DFT (LDA) run on rhombohedral ordered Zn0.5Cd0.5CO3 (#148), neutral vacancy on the C sublattice, 40-atom supercell finished: net spin moment of the cell = 4 μB, largest spin moment on one atom = 1.154 μB
DFT (r2SCAN) run on hexagonal La2O3 (P-3m1), P substituting for O (4-fold site), 16.7% P finished: net spin moment of the cell = 0.999 μB, largest spin moment on one atom = 0.665 μB
DFT (PBE) run on trigonal ordered Sc0.5In0.5N (#164), Zn replacing In (site 2 of 2), on 1 of 9 sublattice sites (remark: doubtful) finished: net spin moment of the cell = 0.496 μB, largest spin moment on one atom = 0.055 μB
DFT (LDA) run on triclinic Na2H6SeSO10 (#1), Hg replacing Na (site 1 of 2), on 1 of 4 sublattice sites finished: net spin moment of the cell = 0.941 μB, largest spin moment on one atom = 0.392 μB
PBE+D3(BJ) run on hexagonal ordered AlSe0.5S0.5 (#187), P replacing Se, on 1 of 18 sublattice sites finished: net spin moment of the cell = 1 μB, largest spin moment on one atom = 0.168 μB
DFT (PBEsol) run on RbO3Cl (R3m), Sr substituting for Rb, 25% Sr finished: net spin moment of the cell = 1 μB, largest spin moment on one atom = 0.077 μB
DFT (r2SCAN) run on titania-II, Ga replacing Ti, 25% Ga doping finished: net spin moment of the cell = 1 μB, largest spin moment on one atom = 0.392 μB
DFT (PBE) run on 6H-silicon carbide, Sb replacing Si (site 2 of 3), on 1 of 24 sublattice sites (remark: doubtful) finished: net spin moment of the cell = 0.370 μB, largest spin moment on one atom = 0.014 μB
hybrid DFT (HSE06) run on trigonal Ca2AsCl (#156), Cu replacing Ca (6-fold site), +1.5% biaxial strain in the (0001) plane (indexed on the ordered cell), 1 in 18 (remark: doubtful) finished: net spin moment of the cell = 1 μB
RPBE run on trigonal ordered Ga0.5Al0.5N (#156), C replacing N (site 5 of 6), 16.7% C doping (remark: doubtful) finished: net spin moment of the cell = 0.216 μB, largest spin moment on one atom = 0.065 μB
DFT (PBEsol) run on geikielite (magnesium metatitanate) (#148), Al replacing Mg, on 1 of 8 sublattice sites finished: net spin moment of the cell = 0.999 μB, largest spin moment on one atom = 0.131 μB
DFT (PBEsol) run on orthorhombic indium gallium aluminum phosphide InGaAl4P6 (#21), neutral vacancy on the P sublattice (next to 4 Al), 24-atom supercell (remark: doubtful: the moment doesn't fit the electron count, so bands are partly filled on this k-mesh) finished: net spin moment of the cell = 0.893 μB, largest spin moment on one atom = 0.050 μB
DFT (LDA) run on orthorhombic barium zirconium titanium oxide Ba3ZrTi2O9 (#38), neutral vacancy on the Ba sublattice (site 1 of 2), 30-atom supercell (remark: doubtful: the moment doesn't fit the electron count, so bands are partly filled on this k-mesh) finished: net spin moment of the cell = 1.427 μB, largest spin moment on one atom = 0.195 μB
r²SCAN+rVV10 run on rhombohedral Mg2GeHfO6 (#146), neutral vacancy on the Mg sublattice (site 2 of 2), 40-atom supercell finished: net spin moment of the cell = 2 μB, largest spin moment on one atom = 0.337 μB
PBE+D4 run on trigonal copper aluminum telluride (#156), Cl replacing Te (next to 3 Al and 1 Cu), 5.56% Cl doping (remark: doubtful: the moment doesn't fit the electron count, so bands are partly filled on this k-mesh) finished: net spin moment of the cell = 0.817 μB, largest spin moment on one atom = 0.472 μB
DFT (LDA) run on monoclinic In2GeSiO7 (#8), Al replacing Ge, on 1 of 4 sublattice sites finished: net spin moment of the cell = 1 μB, largest spin moment on one atom = 0.412 μB
DFT (LDA) run on trigonal Al3NPAs (#156), Te replacing P, on 1 of 4 sublattice sites (remark: doubtful) finished: net spin moment of the cell = 0.006 μB, largest spin moment on one atom = 0.002 μB
PBEsol+U run on orthorhombic ordered Zr0.5Ti0.5O2 (#31), vanadium replacing Ti, on 1 of 4 sublattice sites finished: net spin moment of the cell = 1 μB, largest spin moment on one atom = 0.965 μB
r²SCAN+D3(BJ) run on monoclinic HfPtS2Se2 (#6), Br replacing Se (next to 2 Hf and 1 Pt), on 1 of 8 sublattice sites (remark: doubtful) finished: net spin moment of the cell = 0.332 μB, largest spin moment on one atom = 0.137 μB
DFT (PBE) run on WMoSe4 (P-6m2), Sb substituting for W, under +2.4% of biaxial strain in the (0001) plane, 1 in 4 (remark: doubtful) finished: net spin moment of the cell = 0.000 μB, largest spin moment on one atom = 0.000 μB
DFT (PBEsol) run on tetragonal ordered Cs0.5K0.5F (#123), neutral vacancy on the K sublattice, 32-atom supercell finished: net spin moment of the cell = 1 μB, largest spin moment on one atom = 0.077 μB
revTPSS run on zinc aluminate spinel (#227), Ga replacing Zn, 25% Ga doping (remark: doubtful) finished: net spin moment of the cell = 0.206 μB, largest spin moment on one atom = 0.064 μB
DFT (r2SCAN) run on antiperovskite Y3InC, neutral Y-on-In antisite defect, 35-atom supercell (remark: doubtful: the moment doesn't fit the electron count, so bands are partly filled on this k-mesh) finished: net spin moment of the cell = 5.128 μB, largest spin moment on one atom = 1.046 μB
DFT (PBEsol) run on trigonal manganese(II) telluride (#164), Fe replacing Mn, on 1 of 18 sublattice sites (remark: doubtful) finished: net spin moment of the cell = 1.234 μB
PBE0 run on In2GaAlS6 (R3), Sn substituting for In (site 1 of 2), 1 in 6 (remark: doubtful) finished: net spin moment of the cell = 0.500 μB, largest spin moment on one atom = 0.130 μB
DFT (PBEsol) run on tetragonal ordered Ga0.6Al0.4N (#119), Zn replacing Al, 25% Zn doping (remark: doubtful) finished: net spin moment of the cell = 0.271 μB, largest spin moment on one atom = 0.038 μB
PBE+D3 run on rhombohedral B3N2P (#155), Si replacing N (site 2 of 2), on 1 of 12 sublattice sites (remark: doubtful) finished: net spin moment of the cell = 0.483 μB, largest spin moment on one atom = 0.085 μB
DFT (PBE) run on LaYAl2O6 (R32), neutral La vacancy, 40-atom cell finished: net spin moment of the cell = 2.998 μB, largest spin moment on one atom = 0.283 μB
revTPSS run on trigonal ordered GaTe0.5Se0.25S0.25 (#156), Hg replacing Ga (site 3 of 4), 6.25% Hg doping (remark: doubtful: the moment doesn't fit the electron count, so bands are partly filled on this k-mesh) finished: net spin moment of the cell = 0.556 μB, largest spin moment on one atom = 0.033 μB
optB86b-vdW+U run on trigonal magnesium zinc oxide MgZn2O3 (#156), Cu replacing Zn (site 3 of 4), 8.33% Cu doping (remark: doubtful) finished: net spin moment of the cell = 1 μB, largest spin moment on one atom = 0.563 μB
DFT (PBEsol) run on tetragonal ordered Sn0.5Ge0.5O2 (#113), neutral vacancy on the Sn sublattice, 24-atom supercell finished: net spin moment of the cell = 3.969 μB, largest spin moment on one atom = 0.500 μB
DFT (PBEsol) run on SrCu2O2 (I41/amd), Co substituting for Cu, 25% Co finished: net spin moment of the cell = 2 μB, largest spin moment on one atom = 1.771 μB